First-principles data

Q: What does r2SCAN+U give for FeGaF5 in C2/m?
A: The 11 component of the elastic stiffness tensor in Voigt notation is 44.2 GPa, the 12 component of the elastic stiffness tensor in Voigt notation is 19.5 GPa, the 13 component of the elastic stiffness tensor in Voigt notation is 37.1 GPa, the 22 component of the elastic stiffness tensor in Voigt notation is 241 GPa, the 23 component of the elastic stiffness tensor in Voigt notation is 33.2 GPa and the 33 component of the elastic stiffness tensor in Voigt notation is 95.3 GPa.

Q: What does r2SCAN give for TaVMn2 in P4/mmm?
A: The spectral position of the reflectivity minimum is 470 nm and the reflectivity at the dip wavelength is 60 %.

Q: What does r2SCAN give for Li3La2AlSn4 in P-4m2, no. 115?
A: The real part of the relative permittivity at 633 nm is 9.2 and the imaginary dielectric function ε2(633 nm) is 21.

Q: What does r2SCAN+U give for terbium chromate(V) (TbCrO4) in I4_122, no. 98?
A: The electric field gradient Vzz at Cr is 10.5 ×10²¹ V/m², the ηQ(Cr) is 0.20, the absolute value of eQV_zz/h at the chromium nucleus is 37.9 MHz, the highest pure quadrupole resonance frequency of chromium is 19.1 MHz, the electric field gradient Vzz at O is -4.29 ×10²¹ V/m² and the ηQ(O) is 0.96.

Task: estimate the r2SCAN+rVV10 result for Ca2HgCl6 in C2/m.
Answer: in-plane me* 0.60 m_e, electron DOS effective mass 0.60 m_e, effective density of states in the conduction band at 300 K 1.2e+19 per cm³, energy offset of the second conduction band from the first 2.83 eV, effective hole mass 1.9 m_e and in-plane hole effective mass 2.1 m_e

Task: estimate the r2SCAN result for BiPtSe in P2_13, no. 198.
Answer: small-sphere absorption in water over the 400–700 nm range 13 μm²/μm³ and small-sphere absorption in water over the 700–1350 nm range 6.1 μm²/μm³

Q: What does r2SCAN give for Mg2IrZn6 in P4_2/mnm, no. 136?
A: The ΔEf is -0.1 eV per atom.

Task: estimate the r2SCAN result for Ca3Zn8Ga in R3m, no. 160.
Answer: Zn–Zn nearest-neighbor distance 2.68 Å, Zn–Ga nearest-neighbor distance 3.01 Å and Ca–Zn nearest-neighbor distance 3.09 Å

Task: estimate the r2SCAN result for Ba2GeIr3O12 in R-3m, no. 166.
Answer: magnetization M 0.0 μB/atom

Task: estimate the r2SCAN result for TiV3Mo4 in P4/mmm, no. 123.
Answer: reflectance at 450 nm 57 %, reflectance at 550 nm 61 %, reflectance at 633 nm 59 % and reflectance at 650 nm 59 %

Q: What does r2SCAN give for Ta4AlGeC2 in P-6m2, no. 187?
A: The electric field gradient Vzz at Al is -4.09 ×10²¹ V/m², the ηQ(Al) is 0.00, the absolute value of eQV_zz/h at the aluminum nucleus is 14.5 MHz, the highest pure quadrupole resonance frequency of aluminum is 4.35 MHz, the electric field gradient Vzz at Ge is -12.5 ×10²¹ V/m² and the ηQ(Ge) is 0.00.

Task: estimate the r2SCAN result for Ca3Pd4In4 in Immm, no. 71.
Answer: Pd–In nearest-neighbor distance 2.68 Å and Ca–Pd nearest-neighbor distance 3.11 Å

Q: What does r2SCAN give for BaPdZn3 in Cmcm, no. 63?
A: The CIELAB lightness L* is 83, the color coordinate a* is -1, the CIELAB b* is 4 and the C*ab is 5.

Task: estimate the r2SCAN + SOC result for NaLi2Mg2SbO6 in C2/m, no. 12.
Answer: SOC-induced valence-band spin splitting 0.00 meV, linear-in-k valence-band spin-splitting parameter 0.00 eV Å, spin-orbit-induced spin splitting in the conduction band 0.00 meV and spin-splitting coefficient α for conduction electrons 0.00 eV Å

Task: estimate the r2SCAN+U result for titanium(III) oxyfluoride (TiOF) in P2/m, no. 10.
Answer: largest on-site spin moment (sphere-integrated) 0.60 μ_B

Q: What does r2SCAN give for BaPtSn2Ge in I4mm, no. 107?
A: The 11 component of the elastic stiffness tensor in Voigt notation is 124 GPa, the 12 component of the elastic stiffness tensor in Voigt notation is 38.6 GPa, the 13 component of the elastic stiffness tensor in Voigt notation is 49.7 GPa, the 33 component of the elastic stiffness tensor in Voigt notation is 122 GPa, the 44 component of the elastic stiffness tensor in Voigt notation is 40.8 GPa and the 66 component of the elastic stiffness tensor in Voigt notation is 35.5 GPa.

Q: What does r2SCAN give for Au8Sn2Si in C2/m, no. 12?
A: The small-sphere absorption in water over the 400–700 nm range is 17 μm²/μm³ and the small-sphere absorption in water over the 700–1350 nm range is 2.5 μm²/μm³.

Q: What does r2SCAN give for Zr2SnSiTe2 in P-4m2, no. 115?
A: The ⟨ε2^inter⟩ (800–2500 nm) is 14.

Task: estimate the r2SCAN result for ScZr3 in Imm2.
Answer: ρλ product along the least favorable axis 35.6 ×10⁻¹⁶ Ω m²

Q: What does r2SCAN give for TaV5Mn6 in Cmmm, no. 65?
A: The bulk modulus is 92 GPa.

Task: estimate the r2SCAN result for Mg2ZnIn2 in Amm2, no. 38.
Answer: ρλ product along the least favorable axis 10.4 ×10⁻¹⁶ Ω m²

Task: estimate the r2SCAN result for Y3Ga3Si2 in Cmcm.
Answer: average net Bader charge per Y atom 1.58 e, average net Bader charge per Ga atom -0.79 e and average net Bader charge per Si atom -1.18 e

Task: estimate the r2SCAN result for MgHf2Zn2 in P4/mbm, no. 127.
Answer: Hf 5d contribution to N(EF) in states per eV per Hf atom 1.27 and Zn 3d contribution to N(EF) in states per eV per Zn atom 0.028

Q: What does r2SCAN give for NbRu4Ga3 in Pmmm, no. 47?
A: The N(EF) is 0.46 per eV per atom.

Task: estimate the r2SCAN+rVV10 result for Cs3Ag2CaCl9 in P-3m1, no. 164.
Answer: real part of the relative permittivity at 633 nm 1.3 and imaginary dielectric function ε2(633 nm) 2.2

Q: What does r2SCAN give for Na4Pb in I4/m, no. 87?
A: The hyperbolic bandwidth is 0.00 eV and the ⟨ε2^inter⟩ (800–2500 nm) is 22.

Task: estimate the r2SCAN result for AgBi2Se3F in P2_1/m, no. 11.
Answer: energy above the convex hull 56 meV/atom, cohesion energy 3.00 eV per atom, theoretical density 7.51 g/cc and formation energy per atom including spin-orbit coupling -0.636 eV per atom

Q: What does HSE06 give for RbCeAlS4 in P2_1/m, no. 11?
A: The calculated smallest valence-to-conduction band separation at the same k-point is 1.37 eV and the bandgap calculated with spin–orbit coupling (SOC) is 1.28 eV.

Q: What does HSE06 give for NaCo2As3O10 in P-1, no. 2?
A: The max abs(m) in Co atomic spheres is 2.63 μ_B.

Task: estimate the r2SCAN result for HfNbZn in Amm2, no. 38.
Answer: ε″ (interband, 3 eV) 18 and ε″ (interband, 5 eV) 8.3

Q: What does r2SCAN+U give for NiAl2GeO6 in R3, no. 146?
A: The Ge 4p orbital occupancy per atom is 1.0, the DOS-weighted average of E − E_VBM over occupied Ge 4p states is -4.98 eV, the O 2p orbital occupancy per atom is 5.1 and the DOS-weighted average of E − E_VBM over occupied O 2p states is -3.18 eV.

Q: What does r2SCAN give for SmCoGa2 in Cmmm, no. 65?
A: The bulk modulus is 94 GPa.